Within r2SCAN meta-GGA, NiHfP (#187) is found to have a density of states within about 0.2 eV of the Fermi level of 0.514 states/eV per atom and a mean Fermi velocity of 4.409 10⁵ m/s.
AlRu₂Si₂ (#164) was studied in DFT (PBEsol), where its density of states within about 0.2 eV of the Fermi level equals 0.606 states/eV per atom.
Within DFT (PBEsol), Al4N3As (Cm) is found to have a density of states within about 0.2 eV of the Fermi level of 0.063 states/eV per atom.
Within DFT-LDA, Ga₂Ag₂LaSr (#164) is found to have a density of states within about 0.2 eV of the Fermi level of 0.877 states/eV per atom.